ZrHfS<sub>3</sub>Se [Pm, No. 6]; PBE0@PBE; theoretical lowest direct band-gap energy E<sub>dir</sub> 2.338 eV